Calculated properties

amorphous Ta2O5 with 4.7 OH per nm² after the reaction O-H* + Ru(EtCp)(NC4H4) → O-Ru(EtCp)* + pyrrole, reaction Ru(EtCp)* + H2 → RuH(EtCp)* + H* (with that H on an atom that held the fragment), in-plane cell area 1.27 nm² / HSE06-D3(BJ)//r2SCAN+rVV10 (remark: not checked against measurements; one patch of a glass that a learned potential made; the slab has a lower form) / activation barrier from the adsorbed state: 1.27 eV / energy of the transition state with respect to the separated reactants: 0.90 eV / energy of the adsorbed products relative to the separated reactants: 0.48 eV
AlN(0001), with NH2 on three in four of the top Al atoms and NH3 on the rest, carrying the product of Mo(cht)(CO)3 → Mo(cht)(CO)2* + CO, reaction Mo(cht)(CO)2* + H2 → Mo(cht)(CO)(H2)* + CO, 1.00 nm² cell / optB88-vdW//r2SCAN+rVV10 (remark: not checked against measurements; the polar slab has an unscreened field) / energy of the adsorbed products relative to the separated reactants: 1.39 eV / reaction energy between isolated reactants and isolated products: 1.65 eV / desorption energy of the gaseous by-product: 0.26 eV
bare W(110), HfCl4 adsorbed on a full inhibitor layer of aniline (bound by aniline → C6H6N* + ½ H2; 2.7 per nm²), less one molecule per cell,, 1.48 nm² cell, gas at 10 Pa / transition-state theory on r2SCAN+rVV10 (remark: not checked against measurements; with estimated vibrations) / log10 of the equilibrium site occupancy (fraction of sites) by the intact molecule at 250 °C, neglecting reactions: 0.0
Ru(0001) (clean surface), reaction Hf(NMe2)4 → C8H23HfN4* + H* (by C-H scission; Hf(NMe2)4 = tetrakis(dimethylamido)hafnium) at a full inhibitor layer of phenol (bound by phenol → C6H5O* + ½ H2; 2.5 per nm²), 1.57 nm² periodic slab, gas held at 10 Pa / transition-state theory on r2SCAN+rVV10 (remark: not checked against measurements; assumes that the H is carried off; with estimated vibrations) / lg(r_net / s⁻¹) per site, competing pathways excluded, T = 150 °C: -4.8 / lg(r_net / s⁻¹) per site, competing pathways excluded, T = 250 °C: -5.2 / lg(r_net / s⁻¹) per site, competing pathways excluded, T = 350 °C: -5.4
Cu(111) (clean surface), reaction [C6H6N]* + SiH3(NSi2H6) → NSi2H6* + [C6H6N]SiH3 at a full inhibitor layer of aniline (bound by aniline → C6H6N* + ½ H2; 5.4 per nm²), less one molecule per cell,, in-plane cell area 1.48 nm² / r2SCAN+rVV10 (remark: not checked against measurements; other bonds change too; the by-product is still bonded) / energy change on going from the separated reactants to an intermediate that retains the by-product: -0.53 eV
hydroxylated rutile SnO2(110) with terminal and bridging OH at 4.7 and 4.7 per nm² respectively, reaction Mo(CO)6 → Mo(CO)5* + CO, 1.29 nm² periodic slab, gas held at 10 Pa / transition-state theory on HSE06-D3(BJ)//r2SCAN+rVV10 (remark: r2SCAN+rVV10 missed its lab check on sticking probabilities; sensitive to the slab's thickness) / Arrhenius activation energy of the surface reaction starting from the adsorbed state at 250 °C: 1.29 eV / log10 of the surface reaction rate constant relative to the adsorbed state, k in s⁻¹, T = 250 °C: 0.7 / log10 of the reverse rate constant in s⁻¹ at 250 °C: 8.3 / log10 of the fraction of impinging molecules that react at 250 °C: -12.1
(001)-oriented monoclinic HfO2 with an aminated surface of 3.8 NH2 bridges and 3.8 OH bridges per nm², reaction Ru(tmm)(CO)3 → Ru(tmm)(CO)2* + CO (Ru(tmm)(CO)3 = tricarbonyl(trimethylenemethane)ruthenium), 1.06 nm² periodic slab, gas held at 10 Pa / transition-state theory on rev-vdW-DF2//r2SCAN+rVV10 (remark: this method missed its lab check on sticking probabilities; a lower path may exist; a lower, reacted state exists; the slab has a lower form) / lg(r_net / s⁻¹) per site, competing pathways excluded, T = 150 °C: -14.9 / lg(r_net / s⁻¹) per site, competing pathways excluded, T = 250 °C: -12.0 / lg(r_net / s⁻¹) per site, competing pathways excluded, T = 350 °C: -10.0 / lg(r_net / s⁻¹) per site, competing pathways excluded, T = 450 °C: -8.6
Mo(110) (clean surface), dicarbonyl(methylcyclopentadienyl)(nitrosyl)molybdenum adsorbed on a full inhibitor layer of aniline (bound by aniline → C6H6N* + ½ H2; 2.6 per nm²), 1.54 nm² periodic slab, gas held at 10 Pa / transition-state theory on optB88-vdW//r2SCAN+rVV10 (remark: not checked against measurements; with estimated vibrations) / log10 of the equilibrium site occupancy (fraction of sites) by the intact molecule at 250 °C, neglecting reactions: -6.7
Si0.5Ge0.5(100)-(2×1):H (1 H per dimer atom), reaction Ge-H* + MoO2Cl2 → Ge-Cl* + MoHO2Cl, 1.22 nm² periodic slab, gas held at 10 Pa / transition-state theory on HSE06-D3(BJ)//r2SCAN+rVV10 (remark: not checked against measurements; one random arrangement of the alloy) / log10 of the first-order rate constant for desorption of the gaseous product in s⁻¹ at 250 °C: 11.9
clean TiN (100) facet, reaction Mo(CO)6 → Mo(CO)5* + CO* at a full inhibitor layer of ethanol (bound by EtOH → C2H5O* + ½ H2; 6.7 per nm²), 1.78 nm² periodic slab, gas held at 10 Pa / transition-state theory on optB88-vdW//r2SCAN+rVV10 (remark: not checked against measurements; from a constrained structure, not a true saddle; its electronic state is in doubt; with estimated vibrations) / Arrhenius activation energy of the surface reaction starting from the adsorbed state at 250 °C: 1.82 eV / log10 of the surface reaction rate constant relative to the adsorbed state, k in s⁻¹, T = 250 °C: -6.9 / log10 of forward reaction events per site per second at 250 °C, disregarding the reverse reaction: -16.0
amorphous SiO2 with 4.1 OH per nm², reaction O-H* + Ni(dmap)2 → O-Ni(dmap)* + Hdmap (Ni(dmap)2 = bis(1-dimethylamino-2-propoxo)nickel) at a full inhibitor layer of (dimethylamino)trimethylsilane (bound by SiMe3(NMe2) + H* → SiC3H9* + C2H7N; 2.8 per nm²), 1.45 nm² cell, gas at 10 Pa / transition-state theory on ωB97M-V//r2SCAN+rVV10 (remark: not checked against measurements; crowded by its periodic images; from a constrained structure, not a true saddle; its electronic state is in doubt; one patch of a glass that a learned potential made; the slab has a lower form; with estimated vibrations) / log10 of the surface reaction rate constant relative to the adsorbed state, k in s⁻¹, T = 250 °C: -14.2
a-Al2O3 (7.2 OH/nm²), Mo(CO)6 adsorbed on a full inhibitor layer of octylphosphonic acid (bound by OctPO3H2 → OctPO3H2*; 4.5 per nm²), in-plane cell area 1.11 nm² / transition-state theory on optB88-vdW//r2SCAN+rVV10 (remark: not checked against measurements; one patch of a glass that a learned potential made; the reference layer relaxed to a lower form; the slab has a lower form; with estimated vibrations) / Arrhenius activation energy for molecular desorption (250 °C): 0.57 eV / log10 of the rate coefficient for molecular desorption in s⁻¹ at 150 °C: 9.6 / log10 of the rate coefficient for molecular desorption in s⁻¹ at 250 °C: 10.9 / log10 of the rate coefficient for molecular desorption in s⁻¹ at 350 °C: 11.8